Computed values

Q: What does PBE0-D3(BJ)//ωB97X-D3(BJ) give for the electron-induced heterolytic cleavage NbF<sub>4</sub>Cl → NbF<sub>4</sub>⁺ + Cl⁻ in the gas phase (remark: not checked against measurements)?
A: The thermochemical reaction threshold ΔE(0 K) is 8.26 eV.